DFT results

vacancy-ordered double perovskite Cl6Rb2Sn was studied in DFT (PBE), where its magnetic moment equals 0.00 μB per atom. CdMoO6Te (P-42_1m) was studied in r²SCAN+rVV10, where its bulk modulus B equals 68 GPa. Within vdW-DF-cx, NaS2Sm (P-3m1) is found to have a density ρ of 4.11 g cm⁻³ and an energy relative to competing phases of 62 meV per atom. Within HSEsol, NaSe2Ta (P6_3/mmc) is found to have a calculated energy gap of 0.88 eV. Within r²SCAN+rVV10, ClHf3N3Se (R3m) is found to have a magnetic moment of 0.00 μB per atom. Cl3MoO (P-42_1m) was studied in r²SCAN+U+rVV10, where its mean atomic volume equals 22.3 A^3/atom. Within r2SCAN meta-GGA, EuMoNO3 (Cc) is found to have a calculated minimum direct band gap of 0.14 eV. Within r2SCAN meta-GGA, LiBi2FeS5 (P2/m) is found to have a density ρ of 4.87 g cm⁻³, an energy relative to competing phases of 43 meV per atom and a cohesive energy of 3.46 eV per atom.